Calculated properties

transition-state theory on r²SCAN+rVV10 gives one CO2 molecule in As2Se3 glass (at the migration bottleneck of one glass model, centred 2.23 Å from the nearest atom before gas insertion, tightest contact 2.92 Å from guest C to host As) (remark: not checked against measurements; a learned potential made the glass; a lower path may be missing; uncertain by an order of magnitude or more; a real film may be far more permeable) a log10 permeability coefficient (mol m⁻¹ s⁻¹ Pa⁻¹) for that cell at 25 °C, dilute gas of -32.0, a log10 permeability coefficient (mol m⁻¹ s⁻¹ Pa⁻¹) for that cell at 200 °C, dilute gas of -26.0 and a log10 permeability coefficient (mol m⁻¹ s⁻¹ Pa⁻¹) for that cell at 400 °C, dilute gas of -22.8.